Calculated properties

[MS1] CaF2-type Al₂Pt: average DOS within approximately ±0.2 eV of the Fermi level = 0.385 states/eV per atom, average Fermi velocity = 10.18 10⁵ m/s
[AM05] CaNi4SiP2 (space group P4/mmm): average DOS within approximately ±0.2 eV of the Fermi level = 0.576 states/eV per atom
[r2SCAN] CrMoV₂ (space group F4̄3m, #216): average DOS within approximately ±0.2 eV of the Fermi level = 0.913 states/eV per atom, average Fermi velocity = 4.768 10⁵ m/s
[r2SCAN] ScZrRuPt (space group F-43m): average DOS within approximately ±0.2 eV of the Fermi level = 0.702 states/eV per atom, average Fermi velocity = 4.614 10⁵ m/s